Calculated properties

formula	case	method	remark	infrared intensity I⊥ (per cell, field perpendicular to the surface plane) [km/mol]
H-passivated Si(100)-2×1 surface made up of H–Si–Si–H dimers	band of the antisymmetric deformation of CH3 bonded to Si (6 modes per cell) at the reacting site after the step Si-H* + SiMe3(NMe2) → Si-SiMe3* + HNMe2, slab model with a cell area of 1.2 nm²	PBEsol	not checked against measurements; the product may have lower forms	6.7
(101) surface of α-cristobalite SiO₂ with 4.9 Q³ silanols/nm²	band of the rock of SiH2 bonded to I and O (mixed with the twist of SiH2 bonded to I and O; skeletal bend at SiH2 bonded to I and O; one mode per cell) at the reacting site after the step O-H* + SiH2I2 → O-SiH2I* + HI, slab model with a cell area of 1.6 nm²	r2SCAN+rVV10	not checked against measurements; the product may have lower forms	2.6